Simulation summary

gallium zinc oxide (amorphous, 1 Ga per 2 Zn), Zn atom (bonded to 4 O; 2.58 Å from the defect) at interstitial H (charge -1; as a hydroxyl; nearest metals Zn at 2.2 Å, Zn at 2.4 Å, Zn at 2.4 Å, Zn at 2.5 Å and Zn at 2.6 Å) by HSE06 on r²SCAN geometries (remark: such values missed their lab check; a learned potential made the glass; metals trap two of the electrons, and in HSE06 such forms are almost never as stable as charge +1; includes a lasting rearrangement of the glass) => ⁶⁷Zn quadrupole coupling constant (C_Q) -19.6 MHz
indium zinc oxide (amorphous, 1 In per 5 Zn), Zn atom (bonded to 4 O; 2.10 Å from the defect) at an O vacancy holding one H (charge +1; as H on metal; the missing O was bonded to 4 Zn; nearest metals Zn at 1.9 Å, Zn at 2.0 Å, Zn at 2.1 Å, Zn at 2.1 Å and Zn at 3.5 Å) by DFT (r2SCAN) (remark: such values missed their lab check; a learned potential made the glass) => ⁶⁷Zn quadrupole coupling constant (C_Q) 19.5 MHz, asymmetry parameter η of the electric field gradient tensor 0.86
amorphous In-Zn oxide (In:Zn = 1:2), Zn atom (bonded to 5 O at 1.95 to 2.46 Å), defect-free, quenched sample 7 by DFT (r2SCAN) (remark: such values missed their lab check; a learned potential made the glass) => ⁶⁷Zn quadrupole coupling constant (C_Q) 15.9 MHz, asymmetry parameter η of the electric field gradient tensor 0.58
gallium zinc oxide (amorphous, 1 Ga per 1 Zn), Zn atom (bonded to 4 O at 1.93 to 2.07 Å), non-defective cell, melt-quench realization 8 by DFT (r2SCAN) (remark: such values missed their lab check; a learned potential made the glass) => ⁶⁷Zn quadrupole coupling constant (C_Q) 15.4 MHz, asymmetry parameter η of the electric field gradient tensor 0.64
gallium zinc oxide (amorphous, 1 Ga per 5 Zn), Zn atom (neighbours O at 1.94, 1.95 and 1.98 Å; H at 1.64 Å; nearest metal Zn at 2.59 Å; 1.64 Å from the defect) at interstitial H (charge -1; as H on metal; nearest metals Zn at 1.6 Å, Zn at 1.7 Å, Zn at 2.4 Å, Zn at 2.4 Å and Zn at 3.0 Å) by LAK on r²SCAN geometries (remark: such values missed their lab check; a learned potential made the glass; usually not the lowest form at this charge) => ⁶⁷Zn quadrupole coupling constant (C_Q) 15.1 MHz, asymmetry parameter η of the electric field gradient tensor 0.18